DFT results

1. rhombohedral Pt₃PdCa₂ (space group R-3m): PET-OMat-S (machine-learned potential) formation energy -0.9 eV/atom
2. orthorhombic PtPdTe₂ (space group Pmmm): DFT (r2SCAN) formation energy -0.3 eV/atom
3. orthorhombic MgCN₂ (space group Pnma), at 6 gigapascals: DFT (r2SCAN) (remark: without LO-TO splitting) highest zone-center phonon frequency 2207 cm-1
4. ZrTi3Ge2 (space group I4mm): DFT (PBEsol) density of states within about 0.2 eV of the Fermi level 0.928 states/eV per atom, shear modulus (Hill average) 62.35 GPa, Young's modulus (Hill average) 162.1 GPa, elastic constant C11 176.4 GPa, elastic constant C12 131.3 GPa, elastic constant C13 80.71 GPa
5. ZrRu6Si4 (space group P-6m2): BEEF-vdW volume 14 Å³/atom
6. tetragonal BiHf₂Sc₂Sb (space group I4mm): r2SCAN+rVV10 formation energy -0.6 eV/atom
7. NiY2SiO6 (space group R-3): DFT (r2SCAN) largest spin moment on one atom 1.678 μB
8. hexagonal AlMgB₄ (space group P6/mmm), periodic 1/1 multilayer: HISS density of states within about 0.4 eV of the Fermi level 0.077 states/eV per atom
9. Ca2CuN2 (space group I4/mmm): DFT (PBEsol) phonon-limited resistivity at 300 K 26 μΩ cm
10. orthorhombic PdPt₅ (space group Cmmm), shear strain of +1.5% between the [001] and [100] directions: DFT (PBEsol) lowest optical phonon at the zone centre (negative if imaginary) 106.1 cm⁻¹
11. cubic Ca₂Ge, ε_biax = -0.75% in the (001) plane: PET-OMat-S (machine-learned potential) energy relative to the unstrained cell 0.950 meV/atom, mean in-plane stress, positive in tension -0.648 GPa
12. orthorhombic BaAs₂InS₄ (space group I222), in the BaAu₂InS₄ lattice: DFT (r2SCAN) density of states within about 0.2 eV of the Fermi level 0.249 states/eV per atom
13. tetragonal Al₃Cu₄Ti (space group P4/mmm): r2SCAN+SOC density of states within about 0.2 eV of the Fermi level 0.309 states/eV per atom
14. trigonal MnCaCs₂Br₆ (space group P-3m1): hybrid DFT (HSE06) lowest optical phonon at the zone centre (negative if imaginary) 19.50 cm⁻¹
15. L12 TaRh3 (space group Pm-3m), -3.6% uniaxial strain along [110]: DFT (r2SCAN) lowest optical phonon at the zone centre (negative if imaginary) 121.7 cm⁻¹
16. trigonal ordered Ba₀.₅Ca₀.₅AgAs (space group P-3m1), ε_biax = +2% in the (11-20) plane: revPBE0+SOC volume 26 Å³/atom
17. cubic FeSc₃O (space group Pm-3m), ε_biax = -1% in the (111) plane: PET-OMat-S (machine-learned potential) lowest optical phonon at the zone centre (negative if imaginary) 138.7 cm⁻¹
18. Li3HfZr2Se6 (space group P-31m): AM05+SOC density of states within about 0.4 eV of the Fermi level 0.402 states/eV per atom
19. Sc3N2 (space group P-3m1): DFT (PBEsol) resistivity times mean free path, ρλ (in the basal plane) 13.75 10⁻¹⁶ Ω m², resistivity times mean free path, ρλ (along c) 101.2 10⁻¹⁶ Ω m², Poisson's ratio (Hill average) 0.246, longitudinal speed of sound in a polycrystal 7.745 km/s, transverse speed of sound in a polycrystal 4.492 km/s, elastic Debye temperature 618.6 K
20. Cd3ZnS2Te2 (space group R3m): DFT (r2SCAN) (remark: without LO-TO splitting) highest zone-center phonon frequency 307 cm-1
21. orthorhombic HfZr₂N₃ (space group Immm): DFT (LDA) (remark: doubtful: it includes the strain energy of another functional's geometry) formation energy -2.2 eV/atom
22. monoclinic CuCoBa₄O₆ (space group C2/m): PET-OMat-S (machine-learned potential) volume 18 Å³/atom
23. monoclinic Cu₂Pd (space group C2/m), +2.4% uniaxial strain parallel to [100]: MACE-MPA-0 (machine-learned potential) volume 13 Å³/atom
24. rhombohedral Cu₃K₂CsAs₂ (space group R-3m): hybrid DFT (HSE06) calculated band gap 2.0 eV
25. trigonal Al₂ZrSi₂ (space group P-3m1): DFT (r2SCAN) formation energy -0.2 eV/atom
26. cubic NbScPb₂O₆: HISS volume 13 Å³/atom
27. orthorhombic InB₄P₅ (space group Imm2): r2SCAN+SOC density of states within about 0.2 eV of the Fermi level 0.037 states/eV per atom
28. rhombohedral Al₃In₄N₂Sb₅ (space group R3m): MACE-MPA-0 (machine-learned potential) volume 27 Å³/atom
29. tetragonal Zn₂Co₃Ti (space group P4/mmm): hybrid DFT (HSE06) (remark: without LO-TO splitting) highest zone-center phonon frequency 320 cm-1
30. Li2Ba2SbBi (space group P-6m2): DFT (PBEsol) (remark: doubtful) static dielectric constant 28
31. orthorhombic SnSc₂O₅ (space group Cmc2₁): r2SCAN+rVV10 calculated band gap 2.6 eV
32. BaZrF6 (space group Cmme), +3% biaxial strain in the (001) plane: hybrid DFT (HSE06) longest distance from Zr to its first shell of neighbours 2.289 Å, strain normal to the (001) plane -3.275 %